Compound	Symmetry	Functional	Magnetic moment [Bohr magnetons per atom]
Cu4MnSe4	I-42m, tetragonal	r2SCAN+rVV10	0.35